DFT results

1. reaction NH₃* + Cl* → NH₂* + HCl* on Ru(0001) precovered with 5.9 Cl per nm², A = 1.02 nm²: r²SCAN+rVV10//rev-vdW-DF2 (remark: the same calculation in rev-vdW-DF2 missed its lab check on clean surfaces' barriers) activation energy E_a (reference: reactants adsorbed separately) 2.05 eV, reverse E_a relative to isolated adsorbed products 0.51 eV